Computed values

1. rutile SnO$_2$, substitutional Zn on the Sn site complexed with substitutional Zn on the Sn site (ZnSn–ZnSn), charge -3, spin 1/2, about Cs symmetry, nucleus: Sn with 6 O at 2.01 to 2.10 Å, 3.69 Å from the atom with the most spin: PBEsol on HSE06 geometries (remark: a mean over unlike nuclei or directions; another electronic state than HSE06's; the isotropic part lacks core polarization) ¹¹⁹Sn isotropic hyperfine parameter 29.4 MHz, anisotropic ¹¹⁹Sn hyperfine coupling constant b (A∥ = a + 2b) -0.65 MHz